First-principles data

LDA predicts that A15 Cr3Pt (space group Pm-3n) has a density of states within about 0.2 eV of the Fermi level of 1.348 states/eV per atom.